Computed values

We ran DFT (r2SCAN) on the 193Ir Mössbauer spectrum of NiRuIr (Ama2) and found that its isomer shift against Ir metal (Ir) is 0.88 mm/s.